Calculated properties

1. intermetallic MgLa2Al (Fm-3m): DFT (r2SCAN) volume 29.2 Å³/atom
2. K3H3BrCl2I3 (P1): DFT (r2SCAN) formation energy -1.14 eV/atom
3. intermetallic RhNi2Al3 (P-3m1): SevenNet-l3i5 (machine-learned potential) volume 12.7 Å³/atom
4. RbMgInBr6 (rubidium magnesium indium bromide) (P312), constrained to the RbCdInBr6 lattice: DFT (r2SCAN) mean distance to the nearest neighbour 2.795 Å, mean distance from the Mg site to its 6 nearest neighbours 2.706 Å
5. intermetallic LaGaAl (Amm2): rVV10 (remark: doubtful: it includes the strain energy of another functional's geometry) formation energy -0.58 eV/atom
6. Na2LiAg3C6 (sodium lithium silver carbide) (R32), ε_[11-20] = +0.75%, uniaxial: r2SCAN+D3(BJ)-ATM mean electronic relative permittivity 3.572, long-wavelength refractive index (mean over directions) 1.890
7. MgZn4Se2STe2 (Cm): DFT-PBEsol volume 24.6 Å³/atom
8. Cs2TeS2 (Cmc21): HISS lowest optical phonon at the zone centre (negative if imaginary) 31.42 cm⁻¹
9. LaAuCdSb2 (lanthanum gold cadmium antimonide) (P3m1): DFT-PBEsol (remark: without LO-TO splitting) highest zone-center phonon 155 cm-1
10. SrInO3 (strontium indium oxide) (Pm-3m): DFT-PBEsol volume 14.2 Å³/atom
11. ZnFeP2O7 (P1): SevenNet-l3i5 (machine-learned potential) shear modulus (Hill average) 36.03 GPa, Young's modulus (Hill average) 92.15 GPa, highest zone-centre vibration of the computed cell 1090 cm⁻¹, Poisson's ratio (Hill average) 0.279, longitudinal speed of sound in a polycrystal 5.574 km/s, transverse speed of sound in a polycrystal 3.087 km/s
12. CdGa2Te2Se2 (C2): DFT-PBEsol volume 28.4 Å³/atom